Crystal  Space group  Case  Method  Remark  Result
Fe$_{4}$MnHf$_{5}$  P4/mmm  -  DFT-PBEsol  doubtful  largest single-site spin moment (m$_{max}$) 0.463 μB
AuFeSc$_{2}$  P4/mmm  neutral Au$_{Fe}$ defect, 32-atom host supercell, chemical potentials taken from the elemental phases  DFT-HSE06  doubtful: it includes the strain energy of another functional's geometry  formation enthalpy -1.6 eV
Pt$_{2}$La$_{3}$Si$_{4}$  C2/m  neutral V$_{Pt}$ defect, simulation box of 27 atoms  DFT-PBEsol  -  electronic DOS in a window of about ±0.4 eV centered on the Fermi energy 0.625 states/eV per atom
Pb$_{2}$CaBr$_{6}$  C2/m  2D form, 1L nanosheet  DFT (LDA)  -  average electron effective mass 0.40 m₀